Simulation summary

With PBEsol, we obtain for zirconium monotelluride in #186 a relative energy vs. the I41md polymorph of 600.7 meV per atom.